DFT results

According to rev-vdW-DF2, CH$_{2}$ adsorbed on Mo(110) already carrying 6.2 I adatoms per square nanometre (1.12 nm² cell) has a d$_{min}$(C–Mo), adsorbate C to surface Mo of 2.19 angstrom, a d$_{min}$(H–Mo), adsorbate H to surface Mo of 1.97 angstrom and a length of the longest C-H bond within the adsorbed species of 1.17 angstrom.